DFT results

heavily cadmium-doped 4H-SiC (P6_3mc) with 1.56% carbon-site substitution (7.6×10²⁰ cm⁻³), periodic supercell, dopant charge state q = 0, h site next to 4 Si, undoped r2SCAN cell parameters, site point group 3m, SOC not included
functional: r2SCAN
remark: not checked against measurements
M_tot per dopant: 2 μB
on-site magnetic moment of cadmium: 0.39 μB
spin moment on the atoms adjacent to Cd: 0.43 μB

CdTe (F-43m) with Cu on 3.12% of the Cd sites (4.5×10²⁰ cm⁻³), periodic array of neutral dopants, at the undoped r2SCAN+rVV10 lattice, no spin-orbit coupling
functional: LAK on r2SCAN geometries
remark: not checked against measurements
M_tot per dopant: 0.12 μB
on-site magnetic moment of copper: 0.03 μB
spin moment on the atoms adjacent to Cu: 0.04 μB

AlP (F-43m) with Ge on 3.12% of the P sites (7.6×10²⁰ cm⁻³), periodic array of neutral dopants, at the undoped r2SCAN lattice, site symmetry -43m, no spin-orbit coupling
functional: LAK on r2SCAN geometries
remark: not checked against measurements; another form is close in energy, and other methods may prefer it; its carriers are neither clearly free nor bound
M_tot per dopant: 1 μB
on-site magnetic moment of germanium: 0.22 μB
spin moment on the atoms adjacent to Ge: 0.07 μB

GaAlAs2 (P-4m2) with O on 6.25% of the As sites (1.4×10²¹ cm⁻³), ordered alloy, periodic array of neutral dopants, at the undoped r2SCAN lattice, site symmetry mm2, no spin-orbit coupling
functional: LAK on r2SCAN geometries
remark: not checked against measurements; another form is close in energy, and other methods may prefer it
M_tot per dopant: 1 μB
on-site magnetic moment of oxygen: 0.06 μB
spin moment on the atoms adjacent to O: 0.26 μB